r2SCAN+rVV10 run on C16H24MnN6O10S4 in P-1 finished: nearest neighbours (H–O) = 0.98 Å, nearest neighbours (N–H) = 1.01 Å, nearest neighbours (H–C) = 1.08 Å, nearest neighbours (N–C) = 1.28 Å, nearest neighbours (C–C) = 1.39 Å, nearest neighbours (O–S) = 1.46 Å
r2SCAN+rVV10 run on C12H11CdCl2N5O3 in P-1 finished: nearest neighbours (H–Cl) = 2.32 Å